[r²SCAN] tetragonal CoRhSrAs₂ (No. 119), (100) surface, 3.9 Å film (remark: doubtful): work function Φ = 4.40 eV
[PBEsol] trigonal Mg₆Ca₃Sb₂PAs₃ (No. 157): ΔH_f = -0.86 eV atom⁻¹
[PBEsol] monoclinic ZrY₅N₆ (No. 12), (010) surface, 10.2 Å film: mean density of states in a window of roughly ±0.2 eV centred on E_F = 0.257 states/eV per atom
[LDA] orthorhombic Sn₂MgO₃ (No. 59): calculated widest band gap in the vicinity of the Fermi level = 0.876 eV, calculated energy separation between the highest filled and lowest empty states = 0.876 eV
[r²SCAN] D022 niobium trialuminide (No. 139), As-on-Nb substitution (As_{Nb}), 11.1% As: mean density of states in a window of roughly ±0.4 eV centred on E_F = 0.203 states/eV per atom
[r²SCAN] Mg2Ru2P (P4/mbm): cell parameter a = 6.004 Å, c = 4.340 Å, theoretical density = 5.981 g/cm3, mean NN distance = 2.438 Å, smallest interatomic separation = 2.280 Å
[PET-OMat-S (machine-learned potential)] tetragonal GaAl₃Rh₈Fe₂Ag₂ (No. 139): transverse elastic wave velocity in the polycrystal = 2.649 km s⁻¹, elastic-constant Debye temperature T_D = 365.5 K
[vdW-DF-cx] tetragonal H₆PNO₄ (No. 122), Si-on-P substitution (Si_{P}), 1 in 4: net spin magnetization integrated over the cell = 1 Bohr magnetons